Simulation summary

[r²SCAN+rVV10] individual N atom on the (100) surface of Nb (remark: the program warned about an electronic state): minimum adatom–Nb distance at the TS of the lowest-barrier hop = 1.98 Å, saddle-point height over the outermost atom of the clean surface, lowest-energy hopping path = 0.45 Å, Bader charge at the saddle point for the most favorable hop = -1.52 e, absolute Hirshfeld spin moment of the adatom at the saddle point of the easiest hop = 0.01 μ_B